Formula, System, Functional, Remark, Result
"Zr(NEtMe)4 adsorbed on hydroxylated monoclinic ZrO2(-111), with 4.5 bridging OH per nm²", "coverage 0.75 per nm², intact", r²SCAN+rVV10, not checked against measurements; a bond of the surface opens, ΔE_ads (negative means binding) -2.27 eV
"N,N'-diisopropylacetamidine adsorbed on α-cristobalite SiO2(101) with 4.9 single silanols per nm²", "coverage 0.61 per nm², intact", HSE06-D3//r²SCAN+rVV10, the same calculation in r2SCAN+rVV10 missed its lab check, ΔE_ads (negative means binding) -1.23 eV
CO adsorbed on Al/Ni-terminated NiAl(110) precovered with 8.5 CO per nm², periodic surface cell of 0.94 square nanometres, RPBE//rev-vdW-DF2, the same calculation in rev-vdW-DF2 missed its lab check on clean surfaces, binding energy to the surface (negative if bound) 0.28 eV; coverage-induced change in adsorption energy from the clean surface (positive if weaker) 1.20 eV
SiH₂Cl₂ adsorbed at the bare (110) facet of RuAl, "adsorbed as the whole molecule, 1.00 per square nanometre", r²SCAN+rVV10, "this method missed its lab check; at best metastable, as a reacted form is lower in r2SCAN+rVV10", ΔE_ads (negative means binding) -0.89 eV
"RuCp2 adsorbed on fluorinated wurtzite ZnO(10-10), with 11.9 F per nm²", "adsorbed as the whole molecule, 0.75 per square nanometre", RPBE-D3//r²SCAN+rVV10, "not checked against measurements; the surface is metastable, as it has a lower form; a bond of the surface opens", ΔE_ads (negative means binding) -1.22 eV
atomic Cl adsorbed on β-Si3N4(0001) with 6.0 Cl and 6.0 NH per nm², adsorbate loading of 0.67 per nm², r²SCAN+rVV10, not checked against measurements, ΔE_ads (negative means binding) -0.37 eV; binding energy relative to ½ Cl₂ (negative = more stable than ½ Cl₂) 0.94 eV
GaMe3 adsorbed on a free monolayer of MoS2, "adsorbed as the whole molecule, 0.72 per square nanometre", HSE06-D3//r²SCAN+rVV10, not checked against measurements, ΔE_ads (negative means binding) -0.72 eV
ZnEt2 adsorbed on bare InP(110), "adsorbed as the whole molecule, 0.68 per square nanometre", r²SCAN+rVV10, this method missed its lab check, ΔE_ads (negative means binding) -1.19 eV
"atomic O adsorbed on fluorinated α-Al2O3(0001), with 15.3 bridging F per nm²", adsorbate loading of 0.73 per nm², r²SCAN+rVV10, "not checked against measurements; at best metastable, as a reacted form is lower in r2SCAN+rVV10", ΔE_ads (negative means binding) -0.10 eV; binding energy relative to ½ O₂ (negative = more stable than ½ O₂) 2.74 eV
"SiH(NMe2)3 adsorbed on Si(111), with one H on each top Si atom", "adsorbed as the whole molecule, 0.87 per square nanometre", HSE06-D3//r²SCAN+rVV10, not checked against measurements, ΔE_ads (negative means binding) -0.66 eV
SiF3CH3 adsorbed on Mo(110), -, RPBE//rev-vdW-DF2, the same calculation in rev-vdW-DF2 missed its lab check, "binding energy to the surface (negative if bound) 0.23 eV; formation energy (gas-phase reference states: CH₄, SiH₄, HF, H₂) -3.15 eV"
RhF₃/Rh(111), -, r²SCAN+rVV10//rev-vdW-DF2, "the same calculation in rev-vdW-DF2 missed its lab check; some starts fell apart, so it may be short-lived; the slab's lower magnetic state isn't used", binding energy to the surface (negative if bound) -4.02 eV; formation energy referenced to solid Rh and gas-phase HF and H₂ 0.70 eV
SiHCl₃ on clean anatase TiO₂(101), "adsorbed as the whole molecule, 0.86 per square nanometre", r²SCAN+rVV10, "not checked against measurements; at best metastable, as a reacted form is lower in r2SCAN+rVV10", ΔE_ads (negative means binding) -0.72 eV
cod adsorbed on Ru(0001), "cod: 1,5-cyclooctadiene", RPBE//rev-vdW-DF2, the same calculation in rev-vdW-DF2 missed its lab check, "binding energy to the surface (negative if bound) -0.11 eV; E_f (vs. CH₄(g), H₂(g)) 9.18 eV"
"AlMe3 adsorbed on hydroxylated β-Ga2O3(010), with 5.8 terminal OH and 5.8 bridging OH per nm²", "adsorbed as the whole molecule, 0.73 per square nanometre", rev-vdW-DF2//r²SCAN+rVV10, "not checked against measurements; counts from the monomer, though the vapour can be largely dimers; at best metastable, as a reacted form is lower in r2SCAN+rVV10", ΔE_ads (negative means binding) -1.31 eV
TiI4 adsorbed on Si-terminated C49-TiSi2(021) (axes a < c < b), -, r²SCAN+rVV10//rev-vdW-DF2, the same calculation in rev-vdW-DF2 missed its lab check; the surface itself rearranges, binding energy to the surface (negative if bound) -2.07 eV; formation energy referenced to solid Ti and gas-phase HI and H₂ -6.84 eV
"GeCl4 adsorbed on hydroxylated monoclinic HfO2(-111), with 2.3 terminal OH and 2.3 bridging OH per nm²", "coverage 0.76 per nm², intact", ωB97M-V//r²SCAN+rVV10, "not checked against measurements; at best metastable, as a reacted form is lower in r2SCAN+rVV10", ΔE_ads (negative means binding) -1.50 eV
"ZnEt2 adsorbed on 4H-SiC(0001), with one H on each top Si atom", "coverage 0.64 per nm², intact", RPBE-D3//r²SCAN+rVV10, not checked against measurements, ΔE_ads (negative means binding) -0.44 eV
SiH2(NEt2)2 adsorbed on bare TiN(100), "adsorbed as the whole molecule, 0.56 per square nanometre", r²SCAN+rVV10, this method missed its lab check, ΔE_ads (negative means binding) -2.63 eV
CF₃COOH on clean Ge(100)-p(2×2) with buckled dimers, "adsorbed as the whole molecule, 0.78 per square nanometre", RPBE-D3//r²SCAN+rVV10, the same calculation in r2SCAN+rVV10 missed its lab check, ΔE_ads (negative means binding) -0.26 eV
SiF₃CH₃* on Si-terminated NiSi₂(111), -, optB88-vdW//rev-vdW-DF2, the same calculation in rev-vdW-DF2 missed its lab check, "binding energy to the surface (negative if bound) -0.36 eV; formation energy (gas-phase reference states: CH₄, SiH₄, HF, H₂) -4.38 eV"
chd adsorbed on Al-terminated γ-TiAl(110), "chd: 1,3-cyclohexadiene", rev-vdW-DF2, this method missed its lab check, "binding energy to the surface (negative if bound) -0.65 eV; E_f (vs. CH₄(g), H₂(g)) 5.90 eV"
"AlCl3 adsorbed on hydroxylated MgO(111), with 13.1 bridging OH per nm²", "adsorbed as the whole molecule, 1.09 per square nanometre", r²SCAN+rVV10, "not checked against measurements; counts from the monomer, though the vapour can be largely dimers", ΔE_ads (negative means binding) -2.94 eV
"atomic H adsorbed on GaN(10-10), with one NH2 on each top Ga and one H on each top N", coverage 1.01 per nm², r²SCAN+rVV10, "not checked against measurements; a self-trapped state could be lower; the gap nearly closes, so it's sensitive to the cell and method", ΔE_ads (negative means binding) -1.18 eV; binding energy relative to ½ H₂ (negative = more stable than ½ H₂) 1.16 eV